We ran DFT-PBEsol on monoclinic MgCdZn2Te4 in Pm, no. 6 and found that its VRH shear modulus G is 16.50 GPa, its Young's modulus E in the Hill approximation is 43.88 GPa and its ν_VRH is 0.330. When tetragonal Pt2Ni5 in I4/mmm, no. 139 is calculated with MEAM (force field), the VRH shear modulus G is 70.98 GPa, the Young's modulus E in the Hill approximation is 191.1 GPa, the elastic constant C11 is 349.4 GPa, the elastic constant C12 is 133.4 GPa, the elastic constant C13 is 173.6 GPa and the elastic constant C33 is 226.8 GPa. We ran PET-OMat-S (machine-learned potential) on HfZr4C5 in I4/mmm and found that its VRH shear modulus G is 158.2 GPa, its Young's modulus E in the Hill approximation is 383.5 GPa, its elastic constant C11 is 427.9 GPa, its elastic constant C12 is 133.0 GPa, its elastic constant C13 is 104.7 GPa and its elastic constant C33 is 457.6 GPa. When rhombohedral Sc3InS6 in R3, no. 146 is calculated with MACE-MPA-0 (machine-learned potential), the VRH shear modulus G is 29.91 GPa, the Young's modulus E in the Hill approximation is 79.35 GPa, the elastic constant C11 is 114.5 GPa, the elastic constant C12 is 60.84 GPa, the elastic constant C13 is 53.92 GPa and the elastic constant C33 is 120.2 GPa. We ran MACE-MPA-0 (machine-learned potential) on tetragonal LaNiN in P42/mmc, no. 131 and found that its VRH shear modulus G is 37.98 GPa, its Young's modulus E in the Hill approximation is 102.2 GPa, its elastic constant C11 is 219.2 GPa, its elastic constant C12 is 74.80 GPa, its elastic constant C13 is 60.94 GPa and its elastic constant C33 is 171.2 GPa. We ran MACE-MPA-0 (machine-learned potential) on orthorhombic Rb4Ag2PAs in Amm2, no. 38 and found that its VRH shear modulus G is 8.96 GPa, its Young's modulus E in the Hill approximation is 23.32 GPa, its maximum zone-centre vibrational frequency of the computational cell is 276.0 cm⁻¹, its ν_VRH is 0.301, its polycrystalline longitudinal sound velocity is 2.747 km s⁻¹ and its S-wave velocity of the polycrystalline material is 1.465 km s⁻¹. We ran PET-OMat-S (machine-learned potential) on tetragonal CrPd8 in I4/mmm, no. 139 (remark: not the ground state) and found that its VRH shear modulus G is 56.32 GPa, its Young's modulus E in the Hill approximation is 150.7 GPa, its elastic constant C11 is 252.8 GPa, its elastic constant C12 is 58.52 GPa, its elastic constant C13 is 141.0 GPa and its elastic constant C33 is 221.3 GPa. When hexagonal SrPt3Si2 in P63/mmc, no. 194 is calculated with SevenNet-0 (machine-learned potential), the VRH shear modulus G is 24.10 GPa, the Young's modulus E in the Hill approximation is 67.85 GPa, the elastic constant C11 is 186.0 GPa, the elastic constant C12 is 144.8 GPa, the elastic constant C13 is 87.59 GPa and the elastic constant C33 is 134.8 GPa.